DFT results

Calculations on interstitially incorporated Cu in amorphous Ni55W45 (initially placed in the largest voids and relaxed, averaged over sites) with DFT (r2SCAN) (remark: a learned potential made the glass) yield a Bader charge of Cu (at rest) of -0.22 e, a Bader volume of Cu (at rest) of 11.5 Å³, a magnetic moment of Cu (at rest) of 0.0 μB and a distance from Cu to its nearest atom (at rest) of 2.35 Å. With r2SCAN on r2SCAN+rVV10 geometries, we obtain for a surface Cu atom (bonded to 9 Cu, and to Hf of the adsorbate; 0.1 Å below the adsorbate-free surface's top heavy atom; one of 2 alike) beside intact adsorbed HfF4 on bare Cu(111) slab (adsorbed at a surface density of 1.14 × 10¹⁴ per cm²) a Bader charge of Cu (ground state) of -0.20 e and a Bader charge of Cu (with the core hole, counting its charge) of 0.26 e. Calculations on one Cu atom on free-standing graphene with a six-atom hole (one ring) whose 6 rim atoms each carry one H (where it lands) with r2SCAN+rVV10 yield a Bader charge of Cu of 0.17 e, a Hirshfeld moment of Cu of 0.57 μB, a net spin moment of 1 μB and a shortest Cu-C distance of 1.98 Å. With DFT (r2SCAN), we obtain for interstitial Cu in TaSi2 in P6222 a Bader charge of Cu of -1.75 e, a magnetic moment of Cu of 0.0 μB, a relaxation volume of 16.5 Å³, a shortest Cu-Si distance of 2.11 Å and a shortest Cu-Ta distance of 2.67 Å. Calculations on Cl_O in cuprite Cu2O (net charge +1 e) with DFT (r2SCAN) yield a Bader charge of Cu (mean over 4 atoms 2.1 Å from the defect's centre) of 0.50 e, a Bader charge of Cu (mean over 12 atoms 3.5 Å from the defect's centre) of 0.56 e and a Bader charge of O (one atom 3.6 Å from the defect's centre) of -1.10 e. With DFT (r2SCAN), we obtain for interstitially incorporated Cu in amorphous SnO2 (for q = +2, averaged over cells with only the lowest-energy site of each counted) (remark: a learned potential made the glass) a Bader charge of Cu of 1.19 e and a net spin moment of 1 μB. With DFT (r2SCAN), we obtain for copper in place of an ruthenium atom in amorphous Ru50Zr50 (mean value over the sites sampled) (remark: a learned potential made the glass) a Bader charge of Cu of -0.87 e, a Bader volume of Cu of 17.1 Å³, a magnetic moment of Cu of 0.0 μB and a distance from Cu to its nearest atom of 2.66 Å. Calculations on interstitially incorporated Cu in amorphous Hf2Si2O5N2 (for q = +2, averaged over cells with only the lowest-energy site of each counted) with DFT (r2SCAN) (remark: a learned potential made the glass) yield a Bader charge of Cu of 1.07 e and a net spin moment of 1 μB. Calculations on a-SiO2 (1 OH : 6 Si) with a single Cu interstitial (net charge 0, mean of the cells) with DFT (r2SCAN) (remark: the glass is a bond-switching model) yield a Bader charge of Cu (at the start of migration) of 0.91 e, a net spin moment (at the start of migration) of 1 μB, a distance from Cu to its nearest atom (at the start of migration) of 1.49 Å and a strain energy of the glass (at the start of migration) of 5.93 eV. With DFT (r2SCAN), we obtain for Cu_C in HfC in Fm-3m a Bader charge of Cu of -0.97 e, a magnetic moment of Cu of 0.0 μB, a relaxation volume of 9.9 Å³ and a shortest Cu-Hf distance of 2.50 Å. With DFT (r2SCAN), we obtain for interstitially incorporated Cu in amorphous La2Si2O7 (net charge 0, mean of the cells) (remark: a learned potential made the glass) a Bader charge of Cu (at the transition state of migration) of 0.21 e, a net spin moment (at the transition state of migration) of 1 μB, a distance from Cu to its nearest atom (at the transition state of migration) of 1.98 Å and a strain energy of the glass (at the transition state of migration) of 1.16 eV. Calculations on interstitial Cu at the intrinsic stacking fault on (111) in ZnSe in F-43m (charge +1) with DFT (r2SCAN) yield a Bader charge of Cu (on the lowest site in the fault) of 0.33 e, a distance from Cu to its nearest atom (on the lowest site in the fault) of 2.383 Å, a Bader charge of Cu (far from the fault) of 0.39 e and a distance from Cu to its nearest atom (far from the fault) of 2.481 Å. With DFT (r2SCAN), we obtain for interstitially incorporated Cu in amorphous W64B20N16 (initially placed in the largest voids and relaxed, averaged over sites) (remark: a learned potential made the glass) a Bader charge of Cu (at rest) of 0.01 e, a Bader volume of Cu (at rest) of 10.7 Å³, a magnetic moment of Cu (at rest) of 0.0 μB and a distance from Cu to its nearest atom (at rest) of 2.03 Å. With r2SCAN+rVV10, we obtain for one Cu atom on suspended single-layer 1T-PtSe2 with a closest-spaced pair of V_Se, one per face (adatom at its binding site) a Bader charge of Cu of 0.34 e, a Hirshfeld moment of Cu of 0.09 μB, a net spin moment of 1 μB and a shortest Cu-Pt distance of 2.44 Å. With DFT (r2SCAN), we obtain for an extra Cu atom in amorphous TeO2 (charge 0, mean over cells) (remark: a learned potential made the glass) a Bader charge of Cu (at the start of migration) of 0.90 e, a net spin moment (at the start of migration) of 1 μB, a distance from Cu to its nearest atom (at the start of migration) of 1.92 Å and a strain energy of the glass (at the start of migration) of 3.27 eV. With DFT (r2SCAN), we obtain for interstitial Cu in Mo2C in Pbcn a Bader charge of Cu of -0.37 e, a magnetic moment of Cu of 0.0 μB, a relaxation volume of 12.1 Å³, a shortest Cu-C distance of 2.30 Å and a shortest Cu-Mo distance of 2.34 Å. Calculations on interstitially incorporated Cu in amorphous SiO2 (net charge +1, mean of the cells) with DFT (r2SCAN) (remark: a learned potential made the glass) yield a Bader charge of Cu (at the start of migration) of 0.74 e, a net spin moment (at the start of migration) of 0 μB, a distance from Cu to its nearest atom (at the start of migration) of 1.91 Å and a strain energy of the glass (at the start of migration) of 0.55 eV. Calculations on interstitial copper diffusion in W2C in P-31m with DFT (r2SCAN) yield a Bader charge of Cu (at the transition state) of -0.39 e, a magnetic moment of Cu (at the transition state) of 0.0 μB, a relaxation volume (at the transition state) of 13.2 Å³, a shortest Cu-W distance (at the transition state) of 2.22 Å and a shortest Cu-C distance (at the transition state) of 2.65 Å.